Calculated properties

CdAsO$_2$Cl [P2$_1$/m]; r²SCAN+rVV10; formation energy -1.36 eV/atom